Task: estimate the r2SCAN, harmonic result for ClHI2K2O6 (space group #29).
Answer: average force constant of the I atoms from the r2SCAN meta-GGA 610 N/m